When a Zn atom (bonded to 4 O; to 5 O without the defect; 2.33 Å from the defect) at an O vacancy holding one H (charge +1; as H on metal; the missing O was bonded to 1 In and 2 Zn; nearest metals Zn at 2.0 Å, In at 2.1 Å, Zn at 2.3 Å, Ga at 2.8 Å and Ga at 3.0 Å) in amorphous form of InGaZnO$_{4}$ is calculated with LAK on r2SCAN geometries (remark: such values missed their lab check; a learned potential made the glass), the ⁶⁷Zn quadrupole coupling C_Q (eQV_zz/h) is -16.0 MHz.